First-principles data

Formula; Functional; Interfacial energy [J m-2]
RhSi/Si (001) metal-semiconductor junction, with Bi segregated at the interface; DFT-r2SCAN; 1.41
ScP/AlN (10-10) metal-semiconductor junction; DFT-r2SCAN; 2.53
ErGa3/AlN (000-1) metal-semiconductor junction; DFT-r2SCAN; 1.43
Ti4P3/AlGaN2 (10-10) metal-semiconductor junction; DFT-r2SCAN; 1.17
ErPt2/GaN (0001) metal-semiconductor junction; DFT-r2SCAN; 0.92
IrGe/GaSb (110) metal-semiconductor junction; DFT-r2SCAN; 0.67
Cr3Ga/GaN (10-10) metal-semiconductor junction; DFT-r2SCAN; 2.22
Pd2Si on GaAs(110); DFT-r2SCAN; 1.03
C49-TiSi2/Si (110) metal-semiconductor junction, with Zr segregated at the interface; DFT-r2SCAN; 0.60
NbB/InAlAs2 (001) metal-semiconductor junction; DFT-r2SCAN; 1.76
Bi/CdSe (000-1) metal-semiconductor junction; DFT-r2SCAN; 0.50
Mo2N on Ge(110); DFT-r2SCAN; 1.02